DD-PBE0 on HSE06 geometries run on 4H-SiC, phosphorus-for-silicon substitution next to hydrogen in an interstitial position (P_{Si}–H_{i}), 4H polytype, charge +1, spin 1/2, on the hexagonal site of Si, about C3v symmetry, nucleus: C with 1 P at 1.77 Å and 3 Si at 1.92 to 1.93 Å, 1.77 Å from the atom with the most spin, mean of 3 alike (remark: this charge is never the stable one) finished: isotropic ¹³C hyperfine coupling a = 14.5 MHz, axial ¹³C hyperfine coupling b (A∥ = a + 2b) = 4.90 MHz, net spin on the atom (in its Voronoi cell) = 0.045 electrons